First-principles data

## tetragonal BTO (P4mm, tetragonal), Ca-on-Ba substitution
DD-RSH-CAM results
remark: the perfect host is probably unstable at 0 K
distance from the Ca atom to its nearest neighbour, O (charge +2): 2.40 Å
displacement of the Ca atom from the lattice site (charge +2): 0.43 Å
distance from the Ca atom to its nearest neighbour, O (charge 0): 2.41 Å
displacement of the Ca atom from the lattice site (charge 0): 0.43 Å

## ordered Hf0.5Zr0.5O2 (Cmmm, orthorhombic), Ca-on-Zr substitution
HSE06 results
distance from the Ca atom to its nearest neighbour, O (charge +1): 2.12 Å
displacement of the Ca atom from the lattice site (charge +1): 0.35 Å
distance from the Ca atom to its nearest neighbour, O (charge -2): 2.24 Å
displacement of the Ca atom from the lattice site (charge -2): 0.01 Å